At the r2SCAN shifted to the HSE06 gap level, rhombohedral K₂GeO₆H₆ (space group R3̄, no. 148) shows an ordinary-ray index of refraction at a wavelength of 589 nm of 1.59 and a refractive index for 589 nm light polarised parallel to the c-axis of 1.60. According to r2SCAN+rVV10 shifted to the HSE06 gap, monoclinic AgTlRbCl₃ (space group P2₁/m, no. 11) has an index of refraction at 589 nm along a principal axis tilted 17° from a of 1.87, a b-axis refractive index at 589 nm of 1.88 and a principal refractive index at 589 nm (axis inclined 15° to c) of 1.90. According to r2SCAN+rVV10 shifted to the HSE06 gap, Rb2ThI4Br2 (space group C2/m) has a refractive index (589 nm, nearly ⊥ bc plane) of 1.95, a b-axis refractive index at 589 nm of 2.02 and a principal refractive index at 589 nm (axis inclined 8° to c) of 2.02. According to r2SCAN shifted to the HSE06 gap, orthorhombic NbLaO₄ (space group Cmc2₁, no. 36) has a refractive index n along [100] at λ = 589 nm of 2.24, a b-axis refractive index at 589 nm of 2.23 and a refractive index for 589 nm light polarised parallel to the c-axis of 2.20. As measured, NbLaO4 (C2/c) has a refractive index of 2.087 (at 589 nm, least principal value) and a refractive index of 2.105 (at 589 nm, middle principal value). According to r2SCAN shifted to the HSE06 gap+SOC, orthorhombic Zr₂AtBr₅ (space group Amm2, no. 38) has a refractive index n along [100] at λ = 589 nm of 1.08, a b-axis refractive index at 589 nm of 2.12 and a refractive index for 589 nm light polarised parallel to the c-axis of 2.29. According to r2SCAN shifted to the HSE06 gap+SOC, monoclinic ScBiGeO₅ (space group C2/c, no. 15) has an index of refraction at 589 nm along a principal axis tilted 21° from a of 2.19, a b-axis refractive index at 589 nm of 2.24 and a principal refractive index at 589 nm (axis inclined 44° to c) of 2.24. At the r2SCAN+rVV10 shifted to the HSE06 gap level, rhombohedral PmHICl (space group R3m, no. 160) shows an ordinary-ray index of refraction at a wavelength of 589 nm of 2.27 and a refractive index for 589 nm light polarised parallel to the c-axis of 2.17. According to r2SCAN+rVV10 shifted to the HSE06 gap, tetragonal CdCuTl₂Br₆ (space group I4/m, no. 87) has an ordinary-ray index of refraction at a wavelength of 589 nm of 2.27 and a refractive index for 589 nm light polarised parallel to the c-axis of 2.33. According to r2SCAN+U shifted to the HSE06 gap, O3-type CrKO₂ has an ordinary-ray index of refraction at a wavelength of 589 nm of 2.05 and a refractive index for 589 nm light polarised parallel to the c-axis of 1.92. At the r2SCAN+rVV10 shifted to the HSE06 gap level, orthorhombic MnLaRbS₃ (space group Cmcm, no. 63) shows a refractive index n along [100] at λ = 589 nm of 2.28, a b-axis refractive index at 589 nm of 2.08 and a refractive index for 589 nm light polarised parallel to the c-axis of 2.29. At the r2SCAN shifted to the HSE06 gap level, Y2SiS5 (space group P21/c) shows a refractive index at 589 nm nearly normal to the ab plane of 2.59, an index of refraction at 589 nm along a principal axis tilted 7° from a of 2.65 and a b-axis refractive index at 589 nm of 2.69. According to r2SCAN shifted to the HSE06 gap, tetragonal GaCd₂LiO₄ (space group I4̄, no. 82) has an ordinary-ray index of refraction at a wavelength of 589 nm of 2.05 and a refractive index for 589 nm light polarised parallel to the c-axis of 2.04. At the r2SCAN shifted to the HSE06 gap level, YP3O9 (space group P21/m) shows a b-axis refractive index at 589 nm of 1.55, a refractive index (589 nm, nearly ⊥ bc plane) of 1.57 and a principal refractive index at 589 nm (axis inclined 4° to c) of 1.58. At the r2SCAN shifted to the HSE06 gap level, trigonal Bi₂Cs₃F₉ (space group P321, no. 150) shows an ordinary-ray index of refraction at a wavelength of 589 nm of 1.56 and a refractive index for 589 nm light polarised parallel to the c-axis of 1.55. According to r2SCAN shifted to the HSE06 gap, trigonal HgLiRbF₆ (space group P312, no. 149) has an ordinary-ray index of refraction at a wavelength of 589 nm of 1.87 and a refractive index for 589 nm light polarised parallel to the c-axis of 1.76. At the r2SCAN shifted to the HSE06 gap level, monoclinic V₂CaO₆ (space group C2/m, no. 12) shows a b-axis refractive index at 589 nm of 2.00, a refractive index for 589 nm light polarised parallel to the c-axis of 2.02 and a refractive index at 589 nm normal to the bc plane of 2.12.